Compound & System & Functional & Remark & Result \\
\hline
a-SiO$_{2}$ (4.1 OH/nm²) & MoO2Cl2 adsorbed on a full inhibitor layer of benzotriazole (bound by benzotriazole + OH* → C6H4N3* + H2O; 2.1 per nm²), less one molecule per cell,, A = 1.45 nm², P = 10 Pa & transition-state theory on rev-vdW-DF2//r²SCAN+rVV10 & not checked against measurements; a better pose may have been missed; one patch of a glass that a learned potential made; the reference layer relaxed to a lower form; the slab has a lower form; with estimated vibrations & common logarithm of the fraction of sites occupied by the intact molecule at equilibrium at 400 °C, disregarding reactions -8.8 \\
bare W(110) & tetrakis(tert-butoxo)hafnium adsorbed on a full inhibitor layer of (dimethylamino)trimethylsilane (bound by SiMe3(NMe2) → SiC5H14N* + ½ H2; 2.0 per nm²), 1.48 nm² cell, gas at 10 Pa & transition-state theory on r²SCAN+rVV10 & not checked against measurements; with estimated vibrations & common logarithm of the fraction of sites occupied by the intact molecule at equilibrium at 250 °C, disregarding reactions -10.4 \\
a-Al$_{2}$O$_{3}$ (7.2 OH/nm²) & Mo(CO)6 adsorbed on a full inhibitor layer of butylamine (bound by BuNH2 + OH* → C4H10N* + H2O; 3.6 per nm²), less one molecule per cell,, A = 1.11 nm², P = 10 Pa & transition-state theory on ωB97M-V//r²SCAN+rVV10 & not checked against measurements; one patch of a glass that a learned potential made; the slab has a lower form; with estimated vibrations & common logarithm of the fraction of sites occupied by the intact molecule at equilibrium at 250 °C, disregarding reactions -6.3 \\
clean TiN(100) & bis(tert-butylimido)bis(dimethylamido)molybdenum adsorbed on a full inhibitor layer of aniline (bound by aniline → C6H6N* + ½ H2; 4.5 per nm²), less one molecule per cell,, A = 1.78 nm², P = 10 Pa & transition-state theory on r²SCAN+rVV10 & not checked against measurements; with estimated vibrations & common logarithm of the fraction of sites occupied by the intact molecule at equilibrium at 250 °C, disregarding reactions -9.6 \\
bare (111) face of platinum & tricarbonyl(trimethylenemethane)ruthenium adsorbed on a full inhibitor layer of aniline (bound by aniline → aniline*; 1.8 per nm²), less one molecule per cell,, A = 1.67 nm², P = 10 Pa & transition-state theory on rev-vdW-DF2//r²SCAN+rVV10 & not checked against measurements; with estimated vibrations & common logarithm of the fraction of sites occupied by the intact molecule at equilibrium at 250 °C, disregarding reactions 0.0 \\
bare (0001) face of ruthenium & tricarbonyl(trimethylenemethane)ruthenium adsorbed on a full inhibitor layer of ethanethiol (bound by EtSH → C2H5S* + ½ H2; 6.3 per nm²), less one molecule per cell,, A = 1.57 nm², P = 10 Pa & transition-state theory on optB88-vdW//r²SCAN+rVV10 & not checked against measurements; with estimated vibrations & common logarithm of the fraction of sites occupied by the intact molecule at equilibrium at 250 °C, disregarding reactions -9.3 \\
bare (110) face of molybdenum & bis(ethylbenzene)molybdenum adsorbed on a full inhibitor layer of acetylacetone (enol) (bound by Hacac → C5H7O2* + ½ H2; 3.3 per nm²), less one molecule per cell,, A = 1.54 nm², P = 10 Pa & transition-state theory on rev-vdW-DF2//r²SCAN+rVV10 & not checked against measurements; with estimated vibrations & common logarithm of the fraction of sites occupied by the intact molecule at equilibrium at 250 °C, disregarding reactions -7.8 \\
a-Si$_{3}$N$_{4}$ with 4.3 NH$_{2}$/nm² and 4.3 NH/nm² & bis(ethylcyclopentadienyl)ruthenium adsorbed on a full inhibitor layer of acetylacetone (enol) (bound by Hacac + NH2* → C5H7O2* + NH3; 3.4 per nm²), A = 1.16 nm², P = 10 Pa & transition-state theory on r²SCAN+rVV10 & not checked against measurements; one patch of a glass that a learned potential made; the slab has a lower form; with estimated vibrations & common logarithm of the fraction of sites occupied by the intact molecule at equilibrium at 250 °C, disregarding reactions -7.8 \\
a-HfO$_{2}$ (6.7 OH/nm²) & bis(cyclopentadienyl)dimethylhafnium adsorbed, A = 1.19 nm², P = 10 Pa & transition-state theory on r²SCAN+rVV10 & not checked against measurements; one patch of a glass that a learned potential made & common logarithm of the fraction of sites occupied by the intact molecule at equilibrium at 250 °C, disregarding reactions -3.0 \\
a-TiO$_{2}$ (4.1 OH/nm²) & MoCl5 adsorbed, A = 1.46 nm², P = 10 Pa & transition-state theory on r²SCAN+rVV10 & not checked against measurements; includes a surface proton's move; one patch of a glass that a learned potential made & common logarithm of the fraction of sites occupied by the intact molecule at equilibrium at 250 °C, disregarding reactions -0.8 \\
bare (111) face of copper & methoxo(methyl)bis(methylcyclopentadienyl)hafnium adsorbed on a full inhibitor layer of acetylacetone (enol) (bound by Hacac → C5H7O2* + ½ H2; 2.7 per nm²), A = 1.48 nm², P = 10 Pa & transition-state theory on r²SCAN+rVV10 & not checked against measurements; the inhibitors move aside, over an unknown barrier; with estimated vibrations & common logarithm of the fraction of sites occupied by the intact molecule at equilibrium at 250 °C, disregarding reactions -9.2 \\
OH/H$_{2}$O-terminated GaN(0001), with OH on 3/4 and H$_{2}$O on 1/4 of the topmost Ga atoms & butanethiol adsorbed, A = 1.05 nm², P = 10 Pa & transition-state theory on ωB97M-V//r²SCAN+rVV10 & not checked against measurements; the polar slab has an unscreened field; the slab has a lower form & common logarithm of the fraction of sites occupied by the intact molecule at equilibrium at 250 °C, disregarding reactions -8.2 \\